First-principles data

Task: estimate the detailed balance with unit sticking on optB88-vdW//rev-vdW-DF2 result for Ti(N(CH3)2)2Cl2 adsorbed on Al-terminated Al3Ti(110) (remark: the same calculation in rev-vdW-DF2 missed its lab check on binding energies).
Answer: log10(k_d/s⁻¹) for desorption at 200 °C -1.2, log10(k_d/s⁻¹) for desorption at 300 °C 2.8 and log10(k_d/s⁻¹) for desorption at 400 °C 5.5

Q: What does detailed balance with unit sticking on rev-vdW-DF2 give for AlI(ads) on Cu(111) (remark: this method missed its lab check on binding energies)?
A: The log10(k_d/s⁻¹) for desorption at 200 °C is -6.9, the log10(k_d/s⁻¹) for desorption at 300 °C is -2.9 and the log10(k_d/s⁻¹) for desorption at 400 °C is -0.2.

Task: estimate the detailed balance with unit sticking on r2SCAN+rVV10//rev-vdW-DF2 result for SiBr2 on the silicon-terminated (021) surface of C49-phase TiSi2 (lattice parameters a < c < b) (remark: the same calculation in rev-vdW-DF2 missed its lab check on binding energies; some starts fell apart, so it may be short-lived).
Answer: log10(k_d/s⁻¹) for desorption at 200 °C -9.2, log10(k_d/s⁻¹) for desorption at 300 °C -4.6 and log10(k_d/s⁻¹) for desorption at 400 °C -1.5

Q: What does detailed balance with unit sticking on RPBE//rev-vdW-DF2 give for CH2NH(ads) on Si-terminated MoSi2(112), tetragonal phase (remark: the same calculation in rev-vdW-DF2 missed its lab check on binding energies)?
A: The log10(k_d/s⁻¹) for desorption at 200 °C is 6.4, the log10(k_d/s⁻¹) for desorption at 300 °C is 8.3 and the log10(k_d/s⁻¹) for desorption at 400 °C is 9.6.

Q: What does detailed balance with unit sticking on RPBE//rev-vdW-DF2 give for CHD* on Rh(211) (chd: 1,3-cyclohexadiene) (remark: the same calculation in rev-vdW-DF2 missed its lab check on binding energies)?
A: The log10(k_d/s⁻¹) for desorption at 200 °C is 2.1, the log10(k_d/s⁻¹) for desorption at 300 °C is 4.8 and the log10(k_d/s⁻¹) for desorption at 400 °C is 6.7.

Q: What does detailed balance with unit sticking on optB88-vdW//rev-vdW-DF2 give for the cyclo-CH(CH2CH3)CH2CH2CH2CH2CH2 adsorption structure on Ru(10-15) (remark: the same calculation in rev-vdW-DF2 missed its lab check on binding energies)?
A: The log10(k_d/s⁻¹) for desorption at 200 °C is 4.1, the log10(k_d/s⁻¹) for desorption at 300 °C is 6.4 and the log10(k_d/s⁻¹) for desorption at 400 °C is 7.9.

Task: estimate the detailed balance with unit sticking on optB88-vdW//rev-vdW-DF2 result for AlH2(CH2CHCH2) adsorbed on Al/Ir-terminated IrAl(110) (remark: the same calculation in rev-vdW-DF2 missed its lab check on binding energies; a bond is so stretched that an adsorbate may be little more than its pieces).
Answer: log10(k_d/s⁻¹) for desorption at 200 °C -19.9, log10(k_d/s⁻¹) for desorption at 300 °C -13.5 and log10(k_d/s⁻¹) for desorption at 400 °C -9.0

Task: estimate the detailed balance with unit sticking on rev-vdW-DF2 result for CH4(ads) on W(110) (remark: this method missed its lab check on binding energies).
Answer: log10(k_d/s⁻¹) for desorption at 200 °C 11.3, log10(k_d/s⁻¹) for desorption at 300 °C 11.3 and log10(k_d/s⁻¹) for desorption at 400 °C 11.3

Task: estimate the detailed balance with unit sticking on rev-vdW-DF2 result for MoI3(ads) on Mo(321) (remark: this method missed its lab check on binding energies; a bond is so stretched that an adsorbate may be little more than its pieces; some starts fell apart, so it may be short-lived).
Answer: log10(k_d/s⁻¹) for desorption at 200 °C -69.3, log10(k_d/s⁻¹) for desorption at 300 °C -54.0 and log10(k_d/s⁻¹) for desorption at 400 °C -43.4

Q: What does detailed balance with unit sticking on optB88-vdW//rev-vdW-DF2 give for CH3F adsorbed on Si-terminated CoSi2(111) (remark: the same calculation in rev-vdW-DF2 missed its lab check on binding energies)?
A: The log10(k_d/s⁻¹) for desorption at 200 °C is 11.9, the log10(k_d/s⁻¹) for desorption at 300 °C is 12.1 and the log10(k_d/s⁻¹) for desorption at 400 °C is 12.2.

Task: estimate the detailed balance with unit sticking on r2SCAN+rVV10//rev-vdW-DF2 result for Al(N(CH3)2)2(acac) adsorbed on Al-terminated θ-CuAl2(001) (acac: acetylacetonate) (remark: the same calculation in rev-vdW-DF2 missed its lab check on binding energies).
Answer: log10(k_d/s⁻¹) for desorption at 200 °C -10.6, log10(k_d/s⁻¹) for desorption at 300 °C -5.1 and log10(k_d/s⁻¹) for desorption at 400 °C -1.2

Task: estimate the detailed balance with unit sticking on r2SCAN+rVV10//rev-vdW-DF2 result for adsorbed atomic F on Si-terminated Mo5Si3(110) (remark: the same calculation in rev-vdW-DF2 missed its lab check on binding energies).
Answer: log10(k_d/s⁻¹) for desorption at 200 °C -37.3, log10(k_d/s⁻¹) for desorption at 300 °C -28.3 and log10(k_d/s⁻¹) for desorption at 400 °C -21.9

Task: estimate the detailed balance with unit sticking on optB88-vdW//rev-vdW-DF2 result for cyclo[CH2CH2CH2CHCH]* on Ni-terminated δ-Ni2Si(100) (b < a < c setting) (remark: the same calculation in rev-vdW-DF2 missed its lab check on binding energies).
Answer: log10(k_d/s⁻¹) for desorption at 200 °C 1.5, log10(k_d/s⁻¹) for desorption at 300 °C 4.2 and log10(k_d/s⁻¹) for desorption at 400 °C 6.1

Task: estimate the detailed balance with unit sticking on r2SCAN+rVV10//rev-vdW-DF2 result for Hdmap adsorbed on Ni/Si-terminated NiSi(111) (Hdmap: 1-dimethylamino-2-propanol) (remark: the same calculation in rev-vdW-DF2 missed its lab check on binding energies).
Answer: log10(k_d/s⁻¹) for desorption at 200 °C 2.8, log10(k_d/s⁻¹) for desorption at 300 °C 5.4 and log10(k_d/s⁻¹) for desorption at 400 °C 7.2

Q: What does detailed balance with unit sticking on r2SCAN+rVV10//rev-vdW-DF2 give for MeCpH adsorbed on Sc/Si-terminated ScSi(010) (axes c < a < b) (MeCpH: 1-methylcyclopentadiene) (remark: the same calculation in rev-vdW-DF2 missed its lab check on binding energies)?
A: The log10(k_d/s⁻¹) for desorption at 200 °C is 1.5, the log10(k_d/s⁻¹) for desorption at 300 °C is 4.3 and the log10(k_d/s⁻¹) for desorption at 400 °C is 6.3.

Task: estimate the detailed balance with unit sticking on r2SCAN+rVV10//rev-vdW-DF2 result for SiH3Br adsorbed on the Si-terminated Mo3Si(110) surface (remark: the same calculation in rev-vdW-DF2 missed its lab check on binding energies; some starts fell apart, so it may be short-lived).
Answer: log10(k_d/s⁻¹) for desorption at 200 °C -1.3, log10(k_d/s⁻¹) for desorption at 300 °C 1.8 and log10(k_d/s⁻¹) for desorption at 400 °C 4.0

Q: What does detailed balance with unit sticking on rev-vdW-DF2 give for BCl3(ads) on Ir(111) (remark: this method missed its lab check on binding energies)?
A: The log10(k_d/s⁻¹) for desorption at 200 °C is 3.9, the log10(k_d/s⁻¹) for desorption at 300 °C is 6.1 and the log10(k_d/s⁻¹) for desorption at 400 °C is 7.6.

Task: estimate the detailed balance with unit sticking on rev-vdW-DF2 result for AlF/γ-TiAl(110) (Al-terminated) (remark: this method missed its lab check on binding energies).
Answer: log10(k_d/s⁻¹) for desorption at 200 °C -6.1, log10(k_d/s⁻¹) for desorption at 300 °C -2.4 and log10(k_d/s⁻¹) for desorption at 400 °C 0.2

Q: What does detailed balance with unit sticking on rev-vdW-DF2 give for CH3NH2 adsorbed on Al/Ni-terminated NiAl(110) (remark: this method missed its lab check on binding energies)?
A: The log10(k_d/s⁻¹) for desorption at 200 °C is 5.9, the log10(k_d/s⁻¹) for desorption at 300 °C is 7.7 and the log10(k_d/s⁻¹) for desorption at 400 °C is 8.9.

Q: What does detailed balance with unit sticking on RPBE//rev-vdW-DF2 give for CH3CH2CHCH2 adsorbed on Si-terminated PtSi(011) (axes b < a < c) (remark: the same calculation in rev-vdW-DF2 missed its lab check on binding energies)?
A: The log10(k_d/s⁻¹) for desorption at 200 °C is 8.5, the log10(k_d/s⁻¹) for desorption at 300 °C is 10.2 and the log10(k_d/s⁻¹) for desorption at 400 °C is 11.3.

Q: What does detailed balance with unit sticking on rev-vdW-DF2 give for SiCl3CH3 adsorbed on Si-terminated tetragonal WSi2(112) (remark: this method missed its lab check on binding energies)?
A: The log10(k_d/s⁻¹) for desorption at 200 °C is 12.0, the log10(k_d/s⁻¹) for desorption at 300 °C is 12.6 and the log10(k_d/s⁻¹) for desorption at 400 °C is 13.0.

Q: What does detailed balance with unit sticking on r2SCAN+rVV10//rev-vdW-DF2 give for HBr adsorbed on the Al/Sc-terminated Al3Sc(111) surface (remark: the same calculation in rev-vdW-DF2 missed its lab check on binding energies; some starts fell apart, so it may be short-lived)?
A: The log10(k_d/s⁻¹) for desorption at 200 °C is 10.1, the log10(k_d/s⁻¹) for desorption at 300 °C is 10.8 and the log10(k_d/s⁻¹) for desorption at 400 °C is 11.2.

Q: What does detailed balance with unit sticking on r2SCAN+rVV10//rev-vdW-DF2 give for HF adsorbed on the Si-terminated NbSi2(10-12) surface (remark: the same calculation in rev-vdW-DF2 missed its lab check on binding energies)?
A: The log10(k_d/s⁻¹) for desorption at 200 °C is 11.6, the log10(k_d/s⁻¹) for desorption at 300 °C is 11.9 and the log10(k_d/s⁻¹) for desorption at 400 °C is 12.1.

Task: estimate the detailed balance with unit sticking on rev-vdW-DF2 result for CH3CHCH2 adsorbed on the Hf/N-terminated HfN(100) surface (remark: this method missed its lab check on binding energies; the program warned about an electronic state).
Answer: log10(k_d/s⁻¹) for desorption at 200 °C 7.3, log10(k_d/s⁻¹) for desorption at 300 °C 9.0 and log10(k_d/s⁻¹) for desorption at 400 °C 10.2